Task: estimate the r2SCAN+SOC result for TeV<sub>3</sub> (Pm-3m).
Answer: formation energy 0.0 eV atom⁻¹

Task: estimate the PET-OMat-S (machine-learned potential) result for ordered GaP<sub>0.6</sub>As<sub>0.4</sub> (I-4m2).
Answer: formation energy -0.4 eV atom⁻¹